Simulation summary

| crystal | case | method | remark | E_seg at the most favorable segregation site, relative to a substitutional site in bulk Ir (negative if bound) [eV] |
|---|---|---|---|---|
| interfacial Cr in the Ir(111)/SiO2(0001) coincidence interface (crystalline SiO2, α-quartz structure, O-terminated) | solute coverage 1 atom per 0.83 nm², 13:4 coincidence cell, 13.9° rotation, SiO2 strained -0.4% and -0.4% | RPBE | not checked against measurements; an idealized interface, with no sites tried inside the SiO2; the partner has distorted | -0.93 |